DFT (PBEsol) gives the (10-10) surface of Ca3RhIn3Ge2 (space group P-62m) (6.3 Å film) a surface formation energy of 1.0 J/m^2. DFT (PBEsol) predicts that the (10-10) face of Ga5AlN3As3 (space group P31m, no. 157) (thickness t = 5.3 Å) has a surface formation energy of 0.4 J/m^2. hybrid DFT (HSE06) predicts that the (10-10) surface of Sr2Zn6Ga3 (space group P-62m) (6.7 Å film) (remark: doubtful: it includes the strain energy of another functional's geometry) has a surface formation energy of 0.7 J/m^2. DFT (LDA) gives the (1 1 0) face of AuSb (space group Fm-3m, no. 225) (thickness t = 8.0 Å) (remark: doubtful: it includes the strain energy of another functional's geometry) a surface formation energy of 0.8 J/m^2. DFT (PBEsol) gives the (1 1 0) face of Y3RuAu2 (space group P4/mmm, no. 123) (thickness t = 9.8 Å) a surface formation energy of 1.2 J/m^2. r²SCAN+SOC predicts that the (1 0 1) face of hafnium diantimonide (space group I4/mcm, no. 140) (thickness t = 11.3 Å) (remark: doubtful: it includes the strain energy of another functional's geometry) has a surface formation energy of 1.0 J/m^2. MACE-MPA-0 (machine-learned potential) predicts that the (10-10) surface of MoCo2 (space group P63/mmc) (4.0 Å film) has a surface formation energy of 2.6 J/m^2. PET-MAD-S 1.6 (machine-learned potential) gives the (1 0 0) face of Ba2MgAsSb (space group Cmc21, no. 36) (thickness t = 4.7 Å) a surface formation energy of 0.5 J/m^2. PET-MAD-S 1.6 (machine-learned potential) gives the (1 0 0) face of Pb3CdS4 (space group Imm2, no. 44) (thickness t = 10.1 Å) a surface formation energy of 0.5 J/m^2. WC gives the (11-20) face of K4BeP2 (space group R-3m, no. 166) (thickness t = 11.0 Å) (remark: doubtful: it includes the strain energy of another functional's geometry) a surface formation energy of 0.4 J/m^2. hybrid DFT (HSE06) gives the (1 0 0) face of Zr4RhGa (space group I422, no. 97) (thickness t = 9.9 Å) (remark: doubtful: it includes the strain energy of another functional's geometry) a surface formation energy of 1.9 J/m^2. DFT (r2SCAN) gives the (010) surface of FeSb2 (space group Pnnm) (16.1 Å film) (remark: doubtful: it includes the strain energy of another functional's geometry) a surface formation energy of 1.1 J/m^2. DFT (r2SCAN) gives the (10-11) face of Pd2NiSn4 (space group R-3m, no. 166) (thickness t = 3.6 Å) a surface formation energy of 0.8 J/m^2. hybrid DFT (HSE06) predicts that the (1 1 0) face of ordered Hf0.2Zr0.8Zn (space group P4/mmm, no. 123) (thickness t = 7.0 Å) (remark: doubtful: it includes the strain energy of another functional's geometry) has a surface formation energy of 1.9 J/m^2. rev-vdW-DF2 predicts that the (110) surface of LiNbOsSn (space group F-43m) (8.9 Å film) (remark: doubtful: it includes the strain energy of another functional's geometry) has a surface formation energy of 2.0 J/m^2. SevenNet-l3i5 (machine-learned potential) gives the (0 0 1) face of IrPTe (space group P21/c, no. 14) (thickness t = 9.1 Å) a surface formation energy of 0.6 J/m^2. DFT (r2SCAN) gives the (1 0 0) face of BaVAs2O8 (space group C2/m, no. 12) (thickness t = 8.2 Å) a surface formation energy of 0.8 J/m^2. hybrid DFT (HSE06) predicts that the (100) surface of LaRu2GeN (space group Cmcm) (3.9 Å film) (remark: doubtful: it includes the strain energy of another functional's geometry) has a surface formation energy of 1.6 J/m^2. r²SCAN+SOC gives the (1 0 0) face of Ca2Sc2Sb2P (space group I4/mmm, no. 139) (thickness t = 7.2 Å) (remark: doubtful: it includes the strain energy of another functional's geometry) a surface formation energy of 0.7 J/m^2. SOGGA gives the (1 0 0) face of Ba2In (space group Pnma, no. 62) (thickness t = 15.7 Å) (remark: doubtful: it includes the strain energy of another functional's geometry) a surface formation energy of 0.5 J/m^2. hybrid DFT (HSE06) predicts that the (1 0 0) face of AlSiP3 (space group Pnma, no. 62) (thickness t = 8.8 Å) (remark: doubtful: the cells may differ in a second way, such as a distortion that only some of them made, so their differences needn't come from the stated change) has a surface formation energy of 0.8 J/m^2. EAM (force field) predicts that the (0 0 1) face of ZrAg4 (space group Immm, no. 71) (thickness t = 14.5 Å) has a surface formation energy of 0.9 J/m^2. hybrid DFT (HSE06) gives the (1 0 0) face of Pd8Al2Sb (space group C2/m, no. 12) (thickness t = 13.2 Å) (remark: doubtful: it includes the strain energy of another functional's geometry) a surface formation energy of 1.6 J/m^2. r²SCAN+rVV10 predicts that the (101) surface of LaY5Al4 (space group P4/mmm) (10.5 Å film) has a surface formation energy of 1.4 J/m^2.